When an O vacancy in amorphous Ga-Zn oxide (Ga:Zn = 2:1) (168-atom sample no. 5, Fermi level at the conduction band minimum, against ½O2) is calculated with HSE06 (relaxed in HSE06) (remark: a learned potential made the glass; not checked against measurements; a lower path may be missing), the sum of the lowest formation energy and the long-range migration barrier, charge +2 is 4.89 eV.
We ran transition-state theory on ωB97M-V//r²SCAN+rVV10 on the reaction N-H* + SiH4 → N-SiH3* + H2 on amorphous Si₂N₂O surface model with NH₂, OH and NH groups at respective areal densities of 1.7, 3.4 and 3.4 nm⁻² (1.18 nm² cell, gas at 10 Pa) (remark: r2SCAN+rVV10 missed its lab check on sticking probabilities; its edge-sharing tetrahedra may be unusually reactive; one patch of a glass that a learned potential made; the slab has a lower form; with estimated vibrations) and found that its base-10 logarithm of the per-site net rate in s⁻¹ at 150 °C, assuming no competing reactions is -14.8, its base-10 logarithm of the per-site net rate in s⁻¹ at 250 °C, assuming no competing reactions is -11.8, its base-10 logarithm of the per-site net rate in s⁻¹ at 350 °C, assuming no competing reactions is -9.8 and its base-10 logarithm of the per-site net rate in s⁻¹ at 450 °C, assuming no competing reactions is -8.3.
When a Hf atom (bonded to 4 O, and to O of the surface) of intact adsorbed Hf(OMe)4 on amorphous SiO2 with 4.1 Si-CH3 per nm² (coverage 0.69 per nm²) is calculated with r²SCAN ΔSCF on r²SCAN+rVV10 geometries (remark: its lab check passed, but had no case like this; one small patch, and a learned potential made the glass; its calibration, in a metal, may not carry over; less sure for a transition metal in a compound), the BE(Hf 4f7/2) relative to E_vac of the surface prior to adsorption (single-line experimental calibration) is 21.47 eV.
When the reaction PH2(tBu) → PH(tBu)* + H* (opening one of the surface's Si-Si bonds; PH2(tBu) = (tert-butyl)phosphine) on hydrogen-terminated silicon (110) surface with one H atom on each topmost Si (1.25 nm² cell, gas at 10 Pa) is calculated with transition-state theory on optB88-vdW//r²SCAN+rVV10 (remark: r2SCAN+rVV10 missed its lab check on sticking probabilities), the Arrhenius activation energy of the surface reaction starting from the adsorbed state at 250 °C is 1.54 eV, the log10 of the rate constant from the adsorbed state in s⁻¹ at 250 °C is -3.1, the log10 of the back-reaction rate constant in s⁻¹ at 250 °C is 1.5 and the log10 of the forward turnover frequency in s⁻¹ at 250 °C, neglecting the reverse reaction is -11.6.
When an In atom (with a share of the trapped electrons; neighbours O at 2.14, 2.17, 2.18 and 2.23 Å; nearest metal In at 2.70 Å; 1.75 Å from the defect) at an O vacancy (charge 0; the missing O was bonded to 2 In and 1 Zn; nearest metals In at 1.8 Å, In at 1.8 Å, Zn at 2.9 Å, Zn at 3.4 Å and Ga at 3.6 Å) in amorphous InGaZnO4 is calculated with LAK ΔSCF on r²SCAN geometries (remark: not checked against measurements; a learned potential made the glass), the In 3d core-level shift (CLS) from the mean In binding energy in the pristine film is -0.74 eV.
We ran DFT (LDA) on polar orthorhombic (Pca2_1) Hf₀.₅Zr₀.₅O₂, Sc on 6.25% of cation sites, compensating O vacancies on 1.56% of O sites, uncompensated O vacancies on 3.12% of O sites (stress-free, one quasi-random Hf15Zr15Sc2O61 cell) (remark: not checked against measurements) and found that its VRH bulk modulus is 218 GPa and its modulus of rigidity (Hill average) is 103 GPa.
We ran harmonic transition-state theory on optB88-vdW//rev-vdW-DF2 on CH₃OH(a) → CH₃O(a) + H(a) on the Ir(111) surface with a preadsorbed fluorine density of 13.6 atoms/nm² (1.03 nm² cell) (remark: the same calculation in rev-vdW-DF2 missed its lab check on clean surfaces' barriers; any barrier to entering the layer is left out) and found that its log10(reaction probability per collision from the gas) at 300 °C, site blocking by the layer ignored is -0.3.
We ran scalar-relativistic Hartree-Fock on the Li + Y system (two neutral atoms in free space) (lowest electronic state found, head-on collision, by centre-of-mass energy) (remark: not checked against measurements) and found that its minimum approach distance at an energy of 1000 eV is 0.3075 Å and its minimum approach distance at an energy of 3000 eV is 0.1765 Å.
When MoCl5 adsorbed on a full inhibitor layer of imidazole (bound by imidazole → C3H3N2* + ½ H2; 5.9 per nm²), less one molecule per cell, on bare Mo(110) slab (1.54 nm² cell) is calculated with transition-state theory on r²SCAN+rVV10 (remark: not checked against measurements; each molecule is taken to wait as the bound ion; the adsorbed precursor is ionized, so this holds only at about one per cell; with estimated vibrations), the Arrhenius activation energy of molecular desorption at 400 °C is 4.21 eV, the lg(A/s⁻¹) for desorption of the undissociated molecule, T = 400 °C is 16.8, the log10 of the rate coefficient for molecular desorption in s⁻¹ at 250 °C is -23.7, the log10 of the rate coefficient for molecular desorption in s⁻¹ at 400 °C is -14.7 and the log10 of the rate coefficient for molecular desorption in s⁻¹ at 550 °C is -8.9.
When Ru substituting for Cu at the (101)[010] symmetric tilt grain boundary in θ-CuAl2 (substituting for Cu 2.0 Å from the boundary plane, one solute atom per 0.92 nm²) is calculated with DFT (r2SCAN) (remark: not checked against measurements; a lower structure of the clean boundary exists), the segregation energy from substitutional solution in the CuAl₂ bulk (negative when the solute is bound) is -0.27 eV.
We ran CCSD(T)//ωB97X-D3(BJ) on the gas-phase dissociative ionization e⁻ + GaMe(vinyl) → Ga(vinyl)⁺ + CH3 + 2 e⁻ (remark: not checked against measurements) and found that its thermodynamic threshold (T = 0 K) is 9.33 eV.
When the reaction Si-N + HCl → Si-Cl + H-N of one molecule with one Si-N bond in amorphous SiOCN with 11% H (modelled as Si40O40N18C10H14) (at one 1.74 Å bond picked as typical, with the attacked Si bonded to 3 O and 1 N, and the leaving N to 1 H and 2 Si at angles of 107° and 139° to the bond) is calculated with PBE0-D3(BJ) on r²SCAN+rVV10 geometries (remark: not checked against measurements; the glass is a bond-switching model), the pre-reactive complex energy relative to the separated reactants (free molecule and empty glass) is -0.50 eV.
We ran rev-vdW-DF2 on SiF₃ adsorbate on the clean (111) surface of copper (coverage 1.14 per nm², intact) and found that its minimum Si-Cu distance between adsorbate Si and surface Cu is 2.27 Å.
We ran binary-encounter-Bethe (BEB) theory on Hartree-Fock orbitals with an ωB97M-V threshold on gaseous Sn(NEtMe) (name: (ethylmethylamido)tin) (remark: not checked against measurements) and found that its total cross section for ionization by electron impact at 50 eV is 14.7 Å², its total cross section for ionization by electron impact at 70 eV is 15.0 Å², its total cross section for ionization by electron impact at 100 eV is 14.2 Å², its total cross section for ionization by electron impact at 200 eV is 10.9 Å², its total cross section for ionization by electron impact at 500 eV is 6.23 Å² and its total cross section for ionization by electron impact at 1000 eV is 3.74 Å².
When an O atom (bonded to 4 Zr at 2.18 to 2.27 Å; 2.0 Å into the amorphous ZrO2 from the interface) in a stack of amorphous SiO₂ capped with amorphous ZrO₂ is calculated with HSE06 ΔSCF (remark: atoms' shifts narrowly missed their lab check; one small model of the interface), the O 1s chemical shift from the average binding energy in the bulk-like region of the amorphous ZrO₂ is 0.51 eV.
When O interstitial at the asymmetric 77° (9 5̄ 4̄ 3̄)/(3̄ 8 5̄ 7̄) grain boundary in hcp Ru (site ranked 10 of 116 from the most stable by a learned potential, 1.09 solute atoms per nm²) is calculated with DFT (PBEsol) (remark: not checked against measurements), the ΔE_seg (reference: solute at its most stable site in bulk Ru, negative = favourable) is -2.04 eV.
When an Al atom occupying a Nb lattice site in rhombohedral lithium niobate (space group R3c, no. 161) (with the pure elements as reservoirs) is calculated with hybrid DFT (HSE06) (remark: a hybrid suits this metal reservoir poorly; not checked against measurements), the defect formation energy at mid-gap is 2.72 eV, the stable charge state q at midgap EF is -2 e and the defect formation energy of the -2 charge state for EF at the valence band edge is 7.95 eV.
We ran rev-vdW-DF2 on CHC/CoAl(110), Al/Co-terminated surface (0.91 nm² cell) (remark: not checked against measurements; lies above a mixture of thinner and denser layers in rev-vdW-DF2) and found that its ΔEf per adsorbate at 2.2 nm^-2 vs. CH₄(g) and H₂(g), mean is 2.37 eV and its ΔEf per adsorbate at 3.3 nm^-2 vs. CH₄(g) and H₂(g), mean is 2.34 eV.
We ran ωB97M-V//ωB97X-D3(BJ) on gaseous BMe2(OAc) (name: (acetato)dimethylborane) (remark: not checked against measurements) and found that its vertical ionization energy is 10.66 eV and its adiabatic ionisation energy is 9.44 eV.
We ran optB88-vdW//rev-vdW-DF2 on RhHCl₂_ads on rhodium (111) (remark: the same calculation in rev-vdW-DF2 missed its lab check) and found that its E_f [reference phases: Rh(s), HCl(g), H₂(g)] is -1.69 eV.
When the dissociation of TiBr₂* into TiBr* and Br* on the Si-terminated TiSi(210) surface (lattice parameters b < c < a) is calculated with optB88-vdW//rev-vdW-DF2 (remark: this method puts whole depositions too far uphill), the reaction energy at infinite separation of the adsorbed species is 1.02 eV.
When rutile TiO2 ((001) film at -3% biaxial strain, space group P42/mnm, the ideal rutile cell's axes a ≤ b) is calculated with r²SCAN+rVV10 (remark: not checked against measurements), the a is 4.446 Å, the lattice parameter b is 4.446 Å, the c-axis lattice constant is 3.016 Å and the unit-cell volume per formula unit (V/Z) is 29.81 Å³.
We ran transition-state theory on rev-vdW-DF2//r²SCAN+rVV10 on the reaction [C6H5S]* + HfCp(NMe2)3 → NMe2* + [C6H5S]Hf(C5H5)(NMe2)2 (HfCp(NMe2)3 = (cyclopentadienyl)tris(dimethylamido)hafnium) at a full inhibitor layer of benzenethiol (bound by PhSH + OH* → C6H5S* + H2O; 4.2 per nm²), less one molecule per cell, on a-HfO₂ slab with 6.7 surface OH per nm² (1.19 nm² cell, gas at 10 Pa) (remark: not checked against measurements; from a constrained structure, not a true saddle; one patch of a glass that a learned potential made; with estimated vibrations) and found that its log10 of the rate constant from the adsorbed state in s⁻¹ at 250 °C is -8.0.
We ran rev-vdW-DF2//r²SCAN+rVV10 on W(CO)6 adsorbed on bare W(110) slab (1.13 nm² cell) (remark: this method missed its lab check on desorption; the adsorbed molecule has a nearly broken bond) and found that its energy of molecular adsorption, with negative values meaning bound is -4.77 eV.
We ran RPBE//rev-vdW-DF2 on cleavage of hydrogen from surface-bound C₂H₆, with C₂H₅ and H both staying adsorbed, on NbSi₂(101̄2) terminated by silicon (remark: the reactant is unbound in this method, so this means little) and found that its Ea from the adsorbed reactant is 1.41 eV.
We ran PBE0-D3(BJ)//ωB97X-D3(BJ) on gaseous SiOCl (name: chlorooxosilicon) and found that its adiabatic ionisation energy is 9.43 eV.
When polar orthorhombic (Pca21) ZrO₂ with 12.5% Ce on the cation sites, the dopants filling adjacent cation planes in turn, normal to the a axis (stress-free, Zr28Ce4O64 cell, uniform polarization reversal through the tetragonal structure) is calculated with DFT (r2SCAN) (remark: not checked against measurements), the polarisation switching barrier is 24.9 meV per formula unit, the energy difference between the reversed and initial states at fixed dopant positions is -0.1 meV per formula unit and the half the switched polarization along c is 47.6 μC cm⁻².
We ran a collision-limit estimate on CCSD(T)//PBE0-D3(BJ) on the gas-phase reaction V(tBu)Cl3 → VCl3 + tBu (remark: not checked against measurements; the program warned about an electronic state) and found that its log10 of an upper bound on the high-pressure rate constant in s⁻¹ at 200 °C is -2.3, its log10 of an upper bound on the high-pressure rate constant in s⁻¹ at 300 °C is 1.5 and its log10 of an upper bound on the high-pressure rate constant in s⁻¹ at 400 °C is 4.2.
When electron-impact cracking of Ru(CO)₂(NH₃) gas to Ru(CO)(NH₃)⁺ + CO + 2e⁻ is calculated with B2GP-PLYP-D3(BJ)//ωB97X-D3(BJ) (remark: not checked against measurements; a ground state's spin is unsure), the thermodynamic threshold (T = 0 K) is 9.11 eV.
We ran CCSD(T)//ωB97X-D3(BJ) on the gas-phase dissociation NEtMe → CH3CH2NCH2 + H (parent molecule: ethylmethylaminyl radical) (remark: not checked against measurements) and found that its 0 K bond dissociation energy is 1.41 eV.
We ran rev-vdW-DF2 with spin-orbit coupling on 4-layer WSe₂ with AbA CaC AcA CbC stacking (sites lettered from the bottom, anions in capitals) (remark: not checked against measurements) and found that its avg. ESP at layer 2 atoms minus avg. ESP at layer 1 atoms (bottom-up numbering) is 60.2 mV, its avg. ESP at layer 3 atoms minus avg. ESP at layer 2 atoms (bottom-up numbering) is 0.0 mV and its avg. ESP at layer 4 atoms minus avg. ESP at layer 3 atoms (bottom-up numbering) is -60.2 mV.
We ran r²SCAN with HSE06 band edges on a Ni atom occupying a Si lattice site in 4H-silicon carbide (on the 2b site with 4 C neighbours at a mean 1.89 Å, in the growth that favours it most, with chemical potentials relative to the elements of -0.49 eV for Ni and -0.59 eV for Si) (remark: an unsure finite-size correction; not checked against measurements) and found that its defect formation energy of the -3 charge state for EF at the valence band edge is 11.88 eV.